Simulation summary

With rigid-ion Morse (force field), we obtain for SrTiO3 in P4/mbm a polycrystalline P-wave velocity of 7.676 km/s, a vt (polycrystal) of 4.368 km/s and a θD from elastic constants of 630.2 K. Experimentally, SrTiO3 (perovskite structure, Pm-3m) has a transverse speed of sound of 4.78 km/s (polycrystal). Experimentally, SrTiO3 (perovskite, Pm-3m) has a longitudinal speed of sound of 8.03 km/s (isotropic aggregate value). Experimentally, SrTiO3 (perovskite, cubic, Pm-3m) has a Debye temperature of 689.6 K (298 K, from elastic constants, Hill average of single-crystal constants, ultrasonic pulse).